Calculated properties

* BaLaAuSi₃ in Amm2, no. 38, substitutional As impurity at the Si site (As_Si) (site 1 of 6), 1 of 12 replaced: PET-OMat-S (machine-learned potential) energy of substitution -0.6 eV
* ordered AgGaTe₀.₅Se₁.₅ in Fmm2, no. 42, substitutional Zn impurity at the Ga site (Zn_Ga), 1 of 8 replaced: DFT-r2SCAN energy of substitution 0.1 eV
* MgAg₂ in Immm, no. 71, substitutional Li impurity at the Mg site (Li_Mg), 1 of 9 replaced: DFT-r2SCAN (remark: doubtful: it includes the strain energy of another functional's geometry) energy of substitution 0.1 eV
* ordered In₀.₅Al₀.₅P₀.₇₅As₀.₂₅ in Pmm2, no. 25, substitutional Cd impurity at the Al site (Cd_Al) (next to 4 P), 1 of 8 replaced: DFT-r2SCAN (remark: doubtful) energy of substitution 1.8 eV
* SnGe in P3m1, P substituting for Ge (site 1 of 3), 1 in 12: DFT-r2SCAN energy of substitution 0.3 eV
* NbWMo2S8 in Pmm2, Br substituting for S (next to 1 Mo and 2 Nb), 1 in 16: MACE-MPA-0 (machine-learned potential) (remark: doubtful: it includes the strain energy of another functional's geometry) energy of substitution 0.3 eV
* alpha-Si₃N₄, substitutional O impurity at the N site (O_N) (site 4 of 4), 1 of 16 replaced: DFT-PBE (remark: doubtful: it includes the strain energy of another functional's geometry) energy of substitution 1.2 eV
* Na3AgIn2 in Fd-3m, Mg substituting for Ag, 1 in 4: PET-OMat-S (machine-learned potential) energy of substitution 0.0 eV
* ordered HfS₀.₂₅Se₁.₅Te₀.₂₅ in Pm, no. 6, substitutional Cl impurity at the Se site (Cl_Se) (site 4 of 6), 1 of 12 replaced: PBE+D3(BJ) energy of substitution -0.5 eV
* SnSSe in C2, no. 5, substitutional Sb impurity at the Se site (Sb_Se) (site 2 of 2), 1 of 8 replaced: LAK (remark: doubtful: it includes the strain energy of another functional's geometry) energy of substitution 2.0 eV
* YScInN₃ in Imm2, no. 44, substitutional Al impurity at the In site (Al_In), 1 of 5 replaced: DFT-PBE energy of substitution -2.0 eV
* Li₃Zn in Fm3̄m, no. 225, substitutional Sn impurity at the Zn site (Sn_Zn), 1 of 8 replaced: optB88-vdW energy of substitution -1.3 eV
* Zn₆S₄TeSe in R3, no. 146, substitutional Ag impurity at the Zn site (Ag_Zn) (next to 3 S and 1 Te), 1 of 12 replaced: SevenNet-0 (machine-learned potential) energy of substitution 1.2 eV
* GaAl₅N₆ in Cm, no. 8, substitutional C impurity at the N site (C_N) (site 2 of 6), 1 of 18 replaced: r2SCAN+D3(BJ)-ATM (remark: doubtful: it includes the strain energy of another functional's geometry) energy of substitution 4.8 eV
* ordered Ga₀.₅Al₀.₅As₀.₇₅Sb₀.₂₅ in C2, no. 5, substitutional P impurity at the As site (P_As) (site 1 of 2), 1 of 12 replaced: DFT-PBEsol energy of substitution -0.2 eV
* Hf₃Nb₂C₅ in C2/m, no. 12, substitutional B impurity at the C site (B_C) (site 3 of 3), 1 of 15 replaced: DFT-PBEsol (remark: doubtful: it relaxed to a cell whose proportions differ from the given one's by over 8%) energy of substitution 0.5 eV